Simulation summary

Calculations on SnPb3STeSe2 (Pmm2) with SOGGA11 yield a formation energy of -0.4 eV/atom.
With r²SCAN, we obtain for RuAl2 (P4/mmm) a V/N of 14 A^3/atom.
With HSE12, we obtain for Cu4AgLi5 (Cmmm) (-0.75% [100] uniaxial strain) a theoretical band gap Eg of 0.0 eV.
With MACE-MPA-0 (machine-learned potential), we obtain for CsNa2P (R3m) a frequency of the lowest Γ-point optical mode (negative values denote imaginary frequencies) of 54.47 cm-1.
Calculations on CrRh3 (Pm-3m) with SCAN (remark: doubtful: it includes the strain energy of another functional's geometry) yield a formation energy of -0.2 eV/atom.
With HISS+SOC, we obtain for Pd3PtGe2Si2 (Amm2) a theoretical band gap Eg of 0.0 eV.
Calculations on In2BNP2 (Cm) (-0.75% uniaxial strain along [001]) with HSE06 yield a theoretical band gap Eg of 0.5 eV.
With LDA, we obtain for TiAlSi (Cmcm) (on the lattice of TiGaSi) a mean density of states in a window of roughly ±0.2 eV centred on EF of 0.523 states/eV per atom.
With GGA-PBEsol, we obtain for W2S3O3 (C2/m) a V/N of 21 A^3/atom.
With r²SCAN, we obtain for GaIn2ScO6 (P-6m2) an electron band mass of 0.27 m0.
Calculations on Mg2Ca2AsS2Cl (Imm2) with r²SCAN yield a V/N of 22 A^3/atom.
With GGA-PBEsol, we obtain for ZrTaC (P3m1) a mean density of states in a window of roughly ±0.2 eV centred on EF of 0.978 states/eV per atom, an average electron speed at the Fermi level of 2.834 10⁵ m/s, a polarization-averaged intraband plasma energy of 4.338 eV, an in-plane Drude plasma frequency of 4.444 eV, an unscreened plasma frequency along c of 4.117 eV and an orientation-averaged ρλ product of 8.748 10⁻¹⁶ Ω m².
With HSE06, we obtain for Fe2CaI6 (C2/m) an electron band mass of 1.25 m0.
Calculations on BeZn3Te4 (I-42m) (+1% biaxial strain in the (001) plane) with HSE06 yield a theoretical lowest direct bandgap of 2.653 eV.
Calculations on Cu2GeS2Te (Imm2) (+2% uniaxial strain along [010]) with SevenNet-l3i5 (machine-learned potential) yield a frequency of the lowest Γ-point optical mode (negative values denote imaginary frequencies) of 64.94 cm-1.
With r²SCAN, we obtain for Fe2Na2OTe2 (I4/mmm) a V/N of 20 A^3/atom.